Computed values

Calculations on a Zn atom (bonded to 5 O; 3.51 Å from the defect) at an O vacancy holding one H (charge -1; as H on metal; the missing O was bonded to 2 In and 2 Zn; nearest metals Zn at 1.9 Å, In at 1.9 Å, Zn at 2.4 Å, In at 2.6 Å and Zn at 3.0 Å) in a-InZnO (In:Zn = 1:2) with DFT-r2SCAN (remark: not checked against measurements; a learned potential made the glass; it may ionize in a larger cell; metals trap two of the electrons, and in HSE06 such forms are almost never as stable as charge +1; without the cell's charged background, about 0.2 eV higher per unit of positive charge; with the core hole its sign may differ) yield a Zn 1s binding energy shift in the initial-state approximation, relative to the Zn mean in the pristine film of -0.17 eV and an initial-state contribution to the Zn 1s binding energy shift, referenced to the same atom with no defect present of 0.08 eV.
Calculations on a Zn atom (bonded to 4 O; 3.74 Å from the defect) at an O vacancy (charge +2; the missing O was bonded to 4 Zn; nearest metals Zn at 2.1 Å, Zn at 2.4 Å, Zn at 2.5 Å, Zn at 2.5 Å and Zn at 3.0 Å) in a-GaZnO (Ga:Zn = 1:5) with DFT-r2SCAN (remark: not checked against measurements; a learned potential made the glass; without the cell's charged background, about 0.2 eV higher per unit of positive charge; with the core hole its sign may differ) yield a Zn 1s binding energy shift in the initial-state approximation, relative to the Zn mean in the pristine film of 0.43 eV and an initial-state contribution to the Zn 1s binding energy shift, referenced to the same atom with no defect present of 0.55 eV.
With DFT-r2SCAN, we obtain for a Zn atom (bonded to 4 O; 3.49 Å from the defect) at an O vacancy holding one H (charge +1; as H on metal; the missing O was bonded to 2 Ga and 2 Zn; nearest metals Ga at 1.8 Å, Ga at 1.9 Å, Zn at 2.5 Å, Zn at 2.7 Å and Zn at 3.3 Å) in amorphous In-Ga-Zn-O (In:Ga:Zn = 1:1:4) (remark: not checked against measurements; a learned potential made the glass; includes a lasting rearrangement of the glass; without the cell's charged background, about 0.2 eV higher per unit of positive charge; with the core hole its sign may differ) a Zn 1s binding energy shift in the initial-state approximation, relative to the Zn mean in the pristine film of 0.17 eV and an initial-state contribution to the Zn 1s binding energy shift, referenced to the same atom with no defect present of -0.01 eV.
Calculations on a Zn atom (bonded to 4 O; 3.64 Å from the defect) at an O vacancy with one H 2.1 Å away (charge -1; as H on metal; the missing O was bonded to 3 In and 1 Zn; the metals nearest to the vacant site are Zn at 1.7 Å, In at 1.7 Å, In at 2.1 Å, In at 2.6 Å and Zn at 3.6 Å) in amorphous In-Ga-Zn-O (In:Ga:Zn = 2:1:2) with DFT-r2SCAN (remark: not checked against measurements; a learned potential made the glass; it may ionize in a larger cell; metals trap two of the electrons, and in HSE06 such forms are almost never as stable as charge +1; without the cell's charged background, about 0.2 eV higher per unit of positive charge; with the core hole its sign may differ) yield a Zn 1s binding energy shift in the initial-state approximation, relative to the Zn mean in the pristine film of 0.02 eV and an initial-state contribution to the Zn 1s binding energy shift, referenced to the same atom with no defect present of -0.02 eV.
With DFT-r2SCAN, we obtain for a Zn atom (bonded to 4 O; 2.76 Å from the defect) at an O vacancy holding one H (charge -1; as H on metal; the missing O was bonded to 1 In and 3 Zn; nearest metals Zn at 1.9 Å, Zn at 2.0 Å, Zn at 2.1 Å, In at 2.2 Å and Zn at 3.1 Å) in a-InZnO (In:Zn = 1:3) (remark: not checked against measurements; a learned potential made the glass; it may ionize in a larger cell; metals trap two of the electrons, and in HSE06 such forms are almost never as stable as charge +1; without the cell's charged background, about 0.2 eV higher per unit of positive charge; with the core hole its sign may differ) a Zn 1s binding energy shift in the initial-state approximation, relative to the Zn mean in the pristine film of -0.26 eV and an initial-state contribution to the Zn 1s binding energy shift, referenced to the same atom with no defect present of -0.04 eV.
Calculations on a Zn atom (bonded to 4 O; to 5 O without the defect; 2.83 Å from the defect) at interstitial H (charge +1; as a hydroxyl; nearest metals Ga at 2.4 Å, Zn at 2.4 Å, Zn at 2.6 Å, In at 2.6 Å and In at 2.7 Å) in amorphous In-Ga-Zn oxide (In:Ga:Zn = 3:2:1) with DFT-r2SCAN (remark: not checked against measurements; a learned potential made the glass; without the cell's charged background, about 0.2 eV higher per unit of positive charge; with the core hole its sign may differ) yield a Zn 1s binding energy shift in the initial-state approximation, relative to the Zn mean in the pristine film of 0.16 eV and an initial-state contribution to the Zn 1s binding energy shift, referenced to the same atom with no defect present of 0.21 eV.
With DFT-r2SCAN, we obtain for a Zn atom (bonded to 4 O; 3.26 Å from the defect) at interstitial H (charge +1; as a hydroxyl; nearest metals Zn at 2.4 Å, Ga at 2.4 Å, In at 2.4 Å, Zn at 2.6 Å and In at 2.7 Å) in amorphous In-Ga-Zn oxide (In:Ga:Zn = 2:1:3) (remark: not checked against measurements; a learned potential made the glass; includes a lasting rearrangement of the glass; without the cell's charged background, about 0.2 eV higher per unit of positive charge; with the core hole its sign may differ) a Zn 1s binding energy shift in the initial-state approximation, relative to the Zn mean in the pristine film of -0.30 eV and an initial-state contribution to the Zn 1s binding energy shift, referenced to the same atom with no defect present of 0.05 eV.
Calculations on a Zn atom (with a share of the trapped electrons; neighbours O at 1.98, 2.05 and 2.12 Å; nearest metal Zn at 2.37 Å; 2.39 Å from the defect) at interstitial H (charge -1; as a hydroxyl; nearest metals Zn at 2.4 Å, Zn at 2.5 Å, Zn at 2.7 Å, Zn at 2.8 Å and Zn at 2.8 Å) in a-InZnO (In:Zn = 1:5) with DFT-r2SCAN (remark: not checked against measurements; a learned potential made the glass; it may ionize in a larger cell; metals trap two of the electrons, and in HSE06 such forms are almost never as stable as charge +1; without the cell's charged background, about 0.2 eV higher per unit of positive charge; with the core hole its sign may differ) yield a Zn 1s binding energy shift in the initial-state approximation, relative to the Zn mean in the pristine film of 0.70 eV and an initial-state contribution to the Zn 1s binding energy shift, referenced to the same atom with no defect present of 0.19 eV.
Calculations on a Zn atom (bonded to 3 O and 1 H; to 4 O without the defect; 1.90 Å from the defect) at an O vacancy with one H 4.1 Å away (charge -1; as H on metal; the missing O was bonded to 2 Ga and 1 Zn; the metals nearest to the vacant site are Zn at 1.3 Å, Ga at 1.4 Å, Ga at 2.5 Å, Ga at 3.3 Å and Ga at 3.7 Å) in amorphous Ga-Zn oxide (Ga:Zn = 2:1) with DFT-r2SCAN (remark: not checked against measurements; a learned potential made the glass; metals trap two of the electrons; includes a lasting rearrangement of the glass; without the cell's charged background, about 0.2 eV higher per unit of positive charge; with the core hole its sign may differ) yield a Zn 1s binding energy shift in the initial-state approximation, relative to the Zn mean in the pristine film of -0.06 eV and an initial-state contribution to the Zn 1s binding energy shift, referenced to the same atom with no defect present of 0.54 eV.
Calculations on a Zn atom (bonded to 5 O; 3.88 Å from the defect) at an O vacancy with one H 2.8 Å away (charge -1; as H on metal; the missing O was bonded to 3 Ga; the metals nearest to the vacant site are Ga at 1.5 Å, Ga at 1.6 Å, Ga at 2.5 Å, Zn at 3.3 Å and Zn at 3.7 Å) in a-GaZnO (Ga:Zn = 1:2) with DFT-r2SCAN (remark: not checked against measurements; a learned potential made the glass; metals trap two of the electrons, and in HSE06 such forms are almost never as stable as charge +1; without the cell's charged background, about 0.2 eV higher per unit of positive charge; with the core hole its sign may differ) yield a Zn 1s binding energy shift in the initial-state approximation, relative to the Zn mean in the pristine film of 0.16 eV and an initial-state contribution to the Zn 1s binding energy shift, referenced to the same atom with no defect present of 0.10 eV.
With DFT-r2SCAN, we obtain for a Zn atom (bonded to 4 O; 2.31 Å from the defect) at interstitial H (charge +1; as a hydroxyl; nearest metals Zn at 2.3 Å, Zn at 2.5 Å, Zn at 2.8 Å, Ga at 3.1 Å and Zn at 3.1 Å) in amorphous In-Ga-Zn-O (In:Ga:Zn = 3:1:2) (remark: not checked against measurements; a learned potential made the glass; without the cell's charged background, about 0.2 eV higher per unit of positive charge; with the core hole its sign may differ) a Zn 1s binding energy shift in the initial-state approximation, relative to the Zn mean in the pristine film of 0.48 eV and an initial-state contribution to the Zn 1s binding energy shift, referenced to the same atom with no defect present of 0.23 eV.
Calculations on a Zn atom (bonded to 4 O; 3.84 Å from the defect) at an O vacancy holding one H (charge +1; as H on metal; the missing O was bonded to 2 Ga and 1 Zn; nearest metals Ga at 1.8 Å, Ga at 2.7 Å, Zn at 3.0 Å, Zn at 3.5 Å and Ga at 3.6 Å) in amorphous Ga-Zn oxide (Ga:Zn = 1:1) with DFT-r2SCAN (remark: not checked against measurements; a learned potential made the glass; without the cell's charged background, about 0.2 eV higher per unit of positive charge; with the core hole its sign may differ) yield a Zn 1s binding energy shift in the initial-state approximation, relative to the Zn mean in the pristine film of -0.15 eV and an initial-state contribution to the Zn 1s binding energy shift, referenced to the same atom with no defect present of 0.04 eV.